At the DFT-r2SCAN level, the 13 O atoms (those within 4 Å of the defect) at interstitial H (charge -1; as H on metal; nearest metals In at 1.9 Å, In at 1.9 Å, In at 2.7 Å, In at 2.7 Å and In at 3.4 Å) in amorphous In2O3 (remark: not checked against measurements; a learned potential made the glass; usually not the lowest form at this charge; includes a lasting rearrangement of the glass; without the cell's charged background, about 0.2 eV higher per unit of positive charge) shows an average initial-state O 1s core-level binding energy shift relative to the same atoms in the defect-free structure of 0.02 eV. At the transition-state theory on r2SCAN+rVV10 level, the reaction [C5H7O2]* + HfCl4 → Cl* + [C5H7O2]HfCl3* at a full inhibitor layer of acetylacetone (enol) (bound by Hacac + OH* → C5H7O2* + H2O; 3.6 per nm²) on a-Al2O3 with an OH site density of 7.2 sites/nm² (cell footprint 1.11 nm², gas pressure set to 10 Pa) (remark: not checked against measurements; a product has no bond to the surface, and might desorb; an unconfirmed saddle; one patch of a glass that a learned potential made; the slab has a lower form; with estimated vibrations) shows a lg(k_rev/s⁻¹), T = 250 °C of -3.0. At the LAK on r2SCAN geometries level, an O atom (bonded to 1 In, 2 Ga and 1 Zn; 3.72 Å from the defect) at interstitial H (charge -1; as H on metal; nearest metals Ga at 1.5 Å, Ga at 1.9 Å, Ga at 3.1 Å, Ga at 3.6 Å and In at 3.8 Å) in amorphous phase of In-Ga-Zn-O with 2:3:1 cation stoichiometry (remark: such values missed their lab check; a learned potential made the glass; usually not the lowest form at this charge; includes a lasting rearrangement of the glass) shows a ¹⁷O NMR quadrupolar coupling parameter C_Q of 3.18 MHz. According to r2SCAN+rVV10, tetragonal (P42/nmc) Hf0.5Zr0.5O2 with Ge on 3.12% of the cation sites and Ti on 3.12% of the cation sites (stress-free, one quasi-random Hf15Zr15GeTiO64 cell) has an ECN of Ge of 4.0, a mean bond distance of Ge to its bonded neighbours of 1.789 Å, an ECN of Hf of 6.4, a mean bond distance of Hf to its bonded neighbours of 2.127 Å, an ECN of Zr of 6.6 and a mean bond distance of Zr to its bonded neighbours of 2.144 Å. At the r2SCAN+rVV10 level, an m-HfO2 (110) slab in vacuum (P21/c, 8 cation layers) (zero adsorbate coverage) (remark: not checked against measurements) shows a cation Bader charge averaged over cation layer 1 on both sides (layer 1 = outermost) of 2.58 e, a cation Bader charge averaged over cation layer 2 on both sides (layer 1 = outermost) of 2.63 e, a cation Bader charge averaged over cation layer 3 on both sides (layer 1 = outermost) of 2.65 e and a cation Bader charge averaged over cation layer 4 on both sides (layer 1 = outermost) of 2.65 e. At the r2SCAN-D4//ωB97X-D3(BJ) level, the gas-phase electron-impact dissociative ionization IrH2Cl2 + e⁻ → H⁺ + IrHCl2 + 2e⁻ (remark: not checked against measurements) shows a thermodynamic threshold energy at 0 K of 16.34 eV. At the optB88-vdW//r2SCAN+rVV10 level, MoCl5 adsorbed on model of the native oxide film on cobalt, wurtzite CoO(0001) with bridging OH at a surface density of 5.7 nm⁻² (1.40 nm² supercell) (remark: not checked against measurements; includes a rearrangement of the surface; this method nearly closes the oxide's gap) shows a molecular adsorption energy (negative if bound) of -4.30 eV. According to HSE06 on r2SCAN geometries, an In atom (bonded to 6 O at 2.10 to 2.38 Å) in amorphous InGaZnO4 (defect-free, quenched sample 3) (remark: such values missed their lab check, which had only other elements; a learned potential made the glass) has a ¹¹⁵In quadrupolar coupling constant C_Q of -116 MHz. According to ωB97M-V//PBE0-D3(BJ), the gas-phase reaction [IrCl(CO)2]2 → 2 IrCl(CO)2 (remark: not checked against measurements) has a ΔH_diss at 298 K of 236.0 kJ/mol, a ΔG (298 K, 1 bar) of 176 kJ/mol, a ΔG (500 K, 1 bar) of 133 kJ/mol and a ΔG (700 K, 1 bar) of 91 kJ/mol. According to r2SCAN-D4/SMD//B3LYP-D4, the aqueous cleavage of the Si-Si bond of SiH(OH)-SiH2 in the ring SiH(OH)(SiH2)3 (a cluster model of amorphous silicon) by OH⁻ (3 further explicit waters, etchant at 1 mol/L, associative path) (remark: this method missed its lab check; the change with temperature is unreliable) has a decadic logarithm of the Eyring–Polanyi rate per bond in s⁻¹ at 80 °C with etchant at 1 mol dm⁻³ of 4.8. At the ωB97X-D3(BJ) level, gaseous Ir(SiH2Cl)(C2H4)CpCl shows a total dipole moment of 5.64 D. According to r2SCAN+rVV10, an isolated Pt atom on suspended defect-free graphene, strained 2% biaxially in tension (at the relaxed adatom position) (remark: this method missed its lab check) has a vertical distance from the sheet midplane of 2.03 Å. At the ωB97M-V//ωB97X-D3(BJ) level, the gas-phase oxidative addition Ir(acac) + SiH2Cl2 → Ir(SiH2Cl)(acac)Cl (acac: acetylacetonate) (remark: this method missed its lab check on activation energies) shows a ΔH‡ (298 K, singlet path, vs. separated reactants) of -92.7 kJ/mol. At the r2SCAN+rVV10 level, the reaction Si-C + H2O → Si-OH + H-C of one molecule with one Si-C bond in H-containing amorphous SiOCN (11 at.% H, simulated as Si40O40N18C10H14) (at one 1.98 Å bond picked for a low transition state and for a low product, with the attacked Si bonded to 2 O, 1 N and 1 C, and the leaving C to 2 H and 2 Si at angles of 97°, 109° and 140° to the bond) (remark: the glass is a bond-switching model) shows a zero-point energy correction to the pre-reaction complex energy (relative to the free gas and the empty glass) of 0.11 eV, a change in zero-point energy from the isolated gas molecule and empty glass to the transition state of 0.03 eV and a ZPVE contribution to the reaction energy ΔEr (w.r.t. the gas-phase reactant and guest-free glass) of 0.14 eV. According to r2SCAN+rVV10, the reaction aniline → NHPh* + H* (by N-H scission) on clean (0001) surface of ruthenium (1.01 nm² supercell) (remark: this method missed its lab check on barriers) has an activation energy Ea referenced to the adsorbed state of 0.95 eV and a saddle-point energy relative to the isolated reactants of -2.53 eV. At the r2SCAN+rVV10 level, a shorted capacitor of tetragonal (P4mm) BaTiO3 (001) between Pt(001) electrodes (21 cation planes thick, ending in TiO2, fcc Pt strained to fit the film, abrupt single-domain model, planes counted from the interface that the polarization points away from) (remark: not checked against measurements) shows a DOS at the Fermi level in cation layer 19 of 0.27 per eV per cation, a DOS at the Fermi level in cation layer 20 of 0.014 per eV per cation and a DOS at the Fermi level in cation layer 21 of 0.18 per eV per cation.